Simulation summary

Formula, Space group, System, Functional, Remark, Result
Sc4PSe3, Pm-3m, -, PET-OMAD-S (machine-learned potential), -, volume 19.2 Å³ per atom
AgHg2GaSe4 (silver mercury gallium selenide), I-42m, -, PET-OMAD-S (machine-learned potential), -, elastic constant C44 23.00 GPa; ν (Hill average) 0.362; longitudinal sound speed in the polycrystalline material 3.272 km/s; shear sound speed (polycrystalline) 1.521 km/s; Debye temperature ΘD from the average sound velocity 171.1 K
manganic fluoride, Pm-3m, -, SevenNet-l3i5 (machine-learned potential), without LO-TO splitting, ω_max(Γ) 385 1/cm
La2Pd2PBiO2, P4mm, under an applied pressure of 5 GPa, PET-OMAD-S (machine-learned potential), -, lowest zone-center optical phonon frequency (negative if imaginary) -56.71 1/cm